DFT results

With r2SCAN meta-GGA, we obtain for the 14 Ga atoms in amorphous In-Ga-Zn-O (In:Ga:Zn = 3:1:1) (defect-free, melt-quenched sample 8) (remark: such values missed their lab check; a learned potential made the glass) an absolute gallium-71 quadrupolar coupling C_Q averaged over all gallium atoms of 15.4 MHz, a mean gallium-71 quadrupolar coupling magnitude C_Q for the 8 atoms with 4 oxygen nearest neighbours of 14.3 MHz and a mean gallium-71 quadrupolar coupling magnitude C_Q for the 5 atoms with 5 oxygen nearest neighbours of 16.8 MHz.